Computed values

When a (10-10)-oriented CoNi surface (R-3m, rhombohedral) (5.6 Å thick film) is calculated with WC (remark: doubtful: it includes the strain energy of another functional's geometry), the surface energy per unit area is 2.77 J/m². We ran LDA on a (110)-oriented V2CB surface (P4/mmm, tetragonal) (4.2 Å thick film) (remark: doubtful: it includes the strain energy of another functional's geometry) and found that its surface energy per unit area is 2.25 J/m². When a (11-20)-oriented AgCuBr2 surface (R3m, rhombohedral) (6.3 Å thick film) is calculated with PET-MAD-S 1.6 (machine-learned potential), the surface energy per unit area is 0.06 J/m². We ran PBEsol on a (110)-oriented NbP surface (I41md, tetragonal) (4.7 Å thick film) and found that its surface energy per unit area is 2.30 J/m². We ran PET-OMat-S (machine-learned potential) on a (11-20)-oriented anti-NiAs-type NbN surface (6.0 Å thick film) and found that its surface energy per unit area is 2.22 J/m². When a (11-20)-oriented CuPt-ordered InGaSb2 surface (6.6 Å thick film) is calculated with PBE+D3(BJ) (remark: doubtful: it includes the strain energy of another functional's geometry), the surface energy per unit area is 0.58 J/m². We ran SevenNet-0 (machine-learned potential) on a (001)-oriented HT-clinoenstatite MgSiO3 surface (9.9 Å thick film) and found that its surface energy per unit area is 1.10 J/m². When a (010)-oriented Zr2PtNi surface (Amm2, orthorhombic) (8.4 Å thick film) is calculated with PBEsol, the surface energy per unit area is 2.00 J/m². We ran PBEsol on a (11-20)-oriented Sn2GePb surface (P3m1, trigonal) (6.7 Å thick film) and found that its surface energy per unit area is 0.46 J/m². We ran r2SCAN on a (001)-oriented NaCl-type AlAs surface (5.2 Å thick film) and found that its surface energy per unit area is 0.38 J/m². When a (100)-oriented NiCu4 surface (C2/m, monoclinic) (10.7 Å thick film) is calculated with LDA (VWN) (remark: doubtful: it includes the strain energy of another functional's geometry), the surface energy per unit area is 2.27 J/m². We ran MACE-MPA-0 (machine-learned potential) on a (10-10)-oriented NiAs-type TiS surface (8.3 Å thick film) and found that its surface energy per unit area is 0.95 J/m². When the (100) surface of W3Ge2Si4 (Fmm2) (4.6 Å film) is calculated with SevenNet-0 (machine-learned potential), the surface energy per unit area is 1.05 J/m². When the (001) surface of KFeCl3 (Pnma) (7.1 Å film) is calculated with PBEsol, the surface energy per unit area is 0.25 J/m². We ran MACE-MPA-0 (machine-learned potential) on a (10-10)-oriented PtAu surface (R-3m, rhombohedral) (6.6 Å thick film) and found that its surface energy per unit area is 1.22 J/m². We ran PET-OMAD-S (machine-learned potential) on the (010) surface of WMoGe2Si2 (Cmmm) (12.1 Å film) and found that its surface energy per unit area is 1.89 J/m². We ran MACE-MPA-0 (machine-learned potential) on a (010)-oriented HfTiNbN3 surface (Imm2, orthorhombic) (6.5 Å thick film) and found that its surface energy per unit area is 1.27 J/m². We ran PBEsol on a (110)-oriented VRuSi surface (F-43m, cubic) (4.0 Å thick film) and found that its surface energy per unit area is 2.16 J/m². When a (0001)-oriented C40 TaSi2 surface (8.7 Å thick film) is calculated with PBE (remark: doubtful: it includes the strain energy of another functional's geometry), the surface energy per unit area is 2.32 J/m². When a (110)-oriented LiBi surface (P4/mmm, tetragonal) (14.1 Å thick film) is calculated with CHGNet 0.3.0 (machine-learned potential), the surface energy per unit area is 0.11 J/m². We ran EAM (force field) on the (0001) surface of hcp Cu (P63/mmc) (10.3 Å film) and found that its surface energy per unit area is 1.17 J/m². When Cu (phase not stated) is measured, the mean surface energy is 1.72 J/m² (at the melting point). We ran PBE+D3(BJ) on a (0001)-oriented InAlTe3 surface (R-3, rhombohedral) (13.0 Å thick film) (remark: doubtful: it includes the strain energy of another functional's geometry) and found that its surface energy per unit area is 0.20 J/m². We ran PBEsol on a (100)-oriented TiW2 surface (Fmmm, orthorhombic) (7.8 Å thick film) and found that its surface energy per unit area is 3.34 J/m². When a (11-20)-oriented Sc3C2F surface (P-3m1, trigonal) (9.9 Å thick film) is calculated with vdW-DF2 (remark: doubtful: it includes the strain energy of another functional's geometry), the surface energy per unit area is 2.06 J/m². When the (110) surface of elpasolite Cs2KScCl6 (Fm-3m) (11.7 Å film) is calculated with LDA (remark: doubtful: it includes the strain energy of another functional's geometry), the surface energy per unit area is 0.23 J/m². We ran r2SCAN+rVV10 on a (110)-oriented zinc-blende InP surface (F-43m, cubic) (16.6 Å thick film) (remark: doubtful: it includes the strain energy of another functional's geometry) and found that its surface energy per unit area is 0.85 J/m². Measurements on it find a surface energy of 0.86 J/m² (single crystal, (110) face, indentation bend fracture). When the (10-10) surface of Sn3SeTe2 (P-3m1) (3.8 Å film) is calculated with PBEsol, the surface energy per unit area is 0.55 J/m². We ran PET-OMAD-S (machine-learned potential) on a (100)-oriented HfNi2Si2 surface (I4/mmm, tetragonal) (3.7 Å thick film) and found that its surface energy per unit area is 2.17 J/m². When a (001)-oriented WGe2 surface (I4/mmm, tetragonal) (16.4 Å thick film) is calculated with PBEsol, the surface energy per unit area is 1.85 J/m². When a (010)-oriented Al6P4SbAs surface (Cm, monoclinic) (17.9 Å thick film) is calculated with PBEsol, the surface energy per unit area is 0.98 J/m². We ran PBEsol on a (001)-oriented CoPt surface (C2/m, monoclinic) (17.7 Å thick film) and found that its surface energy per unit area is 2.35 J/m². When a (001)-oriented MnP-type NiSi surface (5.5 Å thick film) is calculated with PBEsol, the surface energy per unit area is 2.15 J/m².